Simulation summary

Compound, System, Method, Remark, Result
BPSG oxide with atomic ratios B/Si = 3/14 and P/Si = 2/14 (simulation cell Si28B6P4O75), "one Cl2 molecule, at one cell's bottleneck, in a ring of 8 Si, 1 B, 2 P and 11 O atoms, centred 1.82 Å from the nearest atom of the undisturbed glass, closest contact Cl to O 2.68 Å", r²SCAN on r²SCAN+rVV10 geometries, not checked against measurements; the glass is a bond-switching model, "overall permeation barrier along the optimal minimum-energy path (MEP) through the glass, referenced to the isolated gas species 1.52 eV; energy barrier for diffusion along the easiest path through the glass (highest point minus lowest-energy site) 1.60 eV"
non-crystalline GeS2, "one Xe atom, diffusion bottleneck in a single cell, its center 2.59 Å from the closest atom of the guest-free glass, closest contact d(Xe–S) = 3.30 Å", r²SCAN+rVV10, "not checked against measurements; a learned potential made the glass; the top is approximate, as no saddle converged", "overall permeation barrier along the optimal minimum-energy path (MEP) through the glass, referenced to the isolated gas species 0.82 eV; energy barrier for diffusion along the easiest path through the glass (highest point minus lowest-energy site) 0.83 eV; ZPE correction to the activation energy of permeation 0.01 eV"
non-crystalline LaAlO3, "one Kr atom, at one cell's bottleneck, in a ring of 2 Al, 2 La and 4 O atoms, centred 2.11 Å from the nearest atom of the undisturbed glass, closest contact Kr to O 2.54 Å", PBE0-D3(BJ) on r²SCAN+rVV10 geometries, not checked against measurements; a learned potential made the glass; bonds of the glass change; a lower path may be missing, "overall permeation barrier along the optimal minimum-energy path (MEP) through the glass, referenced to the isolated gas species 4.51 eV"
non-crystalline GeO2, "one H2O molecule, at one cell's bottleneck, in a ring of 9 Ge and 9 O atoms, centred 2.26 Å from the nearest atom of the undisturbed glass, closest contact H to O 1.86 Å", r²SCAN on r²SCAN+rVV10 geometries, not checked against measurements; a learned potential made the glass; a lower path may be missing, "overall permeation barrier along the optimal minimum-energy path (MEP) through the glass, referenced to the isolated gas species 0.04 eV; energy barrier for diffusion along the easiest path through the glass (highest point minus lowest-energy site) 0.77 eV"